Computed values

the loss of one H atom from adsorbed CH2CHCCH to the Mo(110) surface, leaving CHCHCCH* and H* was studied in harmonic transition-state theory on r2SCAN+rVV10//rev-vdW-DF2 (remark: the same calculation in rev-vdW-DF2 missed its lab check on barriers), where its log₁₀ of the forward rate constant kf (s⁻¹) at 200 °C equals 8.8, its log₁₀ of the forward rate constant kf (s⁻¹) at 300 °C equals 9.6, its log₁₀ of the forward rate constant kf (s⁻¹) at 400 °C equals 10.2, its log10 of the reverse reaction rate per site in s⁻¹ at unit coverages and 300 °C equals 5.3 and its reactive sticking coefficient at 300 °C (log10) equals 0.0.
the reaction Ru(OH)* → RuO* + H* on Ru(10-11) was studied in harmonic transition-state theory on RPBE//rev-vdW-DF2 (remark: a much lower path may exist), where its log₁₀ of the forward rate constant kf (s⁻¹) at 200 °C equals -4.1, its log₁₀ of the forward rate constant kf (s⁻¹) at 300 °C equals -1.4, its log₁₀ of the forward rate constant kf (s⁻¹) at 400 °C equals 0.5 and its log10 of the reverse reaction rate per site in s⁻¹ at unit coverages and 300 °C equals 1.1.